DFT-r2SCAN gives an In atom (neighbours O at 2.11, 2.12 and 2.19 Å; H at 1.98 Å; nearest metal Zn at 2.99 Å; 1.94 Å from the defect) with the most spin in its sphere at an O vacancy holding one H (charge 0; as H on metal; the missing O was bonded to 2 In and 1 Zn; nearest metals In at 1.9 Å, In at 2.2 Å, Zn at 2.4 Å, Ga at 3.4 Å and Ga at 3.6 Å) in amorphous InGaZnO4 (remark: not checked against measurements; a learned potential made the glass; it may ionize in a larger cell; this method's Ga and In couplings were 30 to 70% too small in two measured radicals; the isotropic part lacks core polarization; this form is never the stable one in HSE06) an isotropic hyperfine constant A_iso of ¹¹⁵In of 5068 MHz, a smallest-magnitude principal value of the ¹¹⁵In hyperfine tensor of 5003 MHz, a ¹¹⁵In HFCC (intermediate-magnitude principal component) of 5012 MHz and a largest-magnitude principal value of the ¹¹⁵In hyperfine tensor of 5191 MHz.